Computed values

Crystal; Space group; Case; Theory; Remark; Result
In2AlNAs2; I-4m2; -0.5% biaxial strain in the (001) plane; DFT-PBEsol; -; volume 21.6 Å³/atom
In8P7As; F-43m, #216; -; r2SCAN+D4; -; hole mass (harmonic mean over directions) 0.154 m_e
NbWSeTe3; P3m1, #156; -; MS2; doubtful: it includes the strain energy of another functional's geometry; formation energy -0.41 eV/atom
CoBiS; Pmn21; +1.5% biaxial strain in the (010) plane; DFT-PBEsol; -; volume 17.9 Å³/atom
ScInAl2N4; R-3m, #166; at 5 GPa; DFT-PBEsol; doubtful: the k-mesh, or the interpolation on it, may be too coarse; "mean lattice thermal conductivity at 300 K 14.28 W/(m K); lattice thermal conductivity along the c axis at 300 K 8.646 W/(m K); mean lattice thermal conductivity at 300 K with a single isotope of each element 14.29 W/(m K)"
Cs2LiScCl6; P-3m1, #164; -; DFT-r2SCAN; -; formation energy -2.40 eV/atom
CdHgZn2Se4; P3m1, #156; +2.25% shear strain between [11-20] and [1-100]; DFT-HSE06; -; "mean distance to the nearest neighbour 2.537 Å; shortest distance from Cd to its first shell of neighbours 2.617 Å; longest distance from Cd to its first shell of neighbours 2.646 Å"
RuNiCu2Al4; Pmmm, #47; -; DFT-PBEsol; -; elastic Debye temperature 488.3 K
V2Sn; I4/mmm, #139; at 3 GPa; DFT (LDA); -; "density of states within about 0.2 eV of the Fermi level 0.700 states/eV per atom; mean Fermi velocity 3.148 10⁵ m/s"
ZrPtS3Te; P3m1, #156; -; SG4; doubtful: it includes the strain energy of another functional's geometry; formation energy -0.89 eV/atom
YIn2GaN4; P-42m, #111; -; DFT-r2SCAN; without LO-TO splitting; highest zone-center phonon 627 cm-1
NaLaSe2; R-3m; -; PET-OMat-S (machine-learned potential); -; volume 29.0 Å³/atom